Simulation summary

Task: estimate the DFT-PBEsol result for the Co monomer on Al(111) with a quarter of the first-layer atoms replaced by Mo (remark: functionals disagree on its spin; the added element's arrangement is assumed).
Answer: minimum adatom–Al distance at the TS of the lowest-barrier hop 2.25 Å, height above the topmost atom of the clean surface at the saddle point of the lowest-barrier hop 1.50 Å, q_Bader(TS), lowest-barrier hop -1.41 e and size of the adatom's Hirshfeld spin moment at the activated state of the easiest hop 1.19 μ_B